We ran mBEEF on La3Lu3Bi2O6 (Cm, no. 8) (remark: doubtful: it includes the strain energy of another functional's geometry) and found that its formation energy from the elements is -2.95 eV per atom. We ran DD-r²SCANH on AgNCO (P21/m, no. 11) and found that its computed bandgap energy is 5.68 eV. We ran SevenNet-l3i5 (machine-learned potential) on Cu2InGaSe2O2 (Fmm2, no. 42) and found that its minimum optical phonon frequency ω_min at the Γ point (imaginary modes negative) is -46.16 cm^-1. When ordered Hg0.4Zn0.6S (R3m, no. 160) is calculated with M08-SO, the computed bandgap energy is 3.16 eV.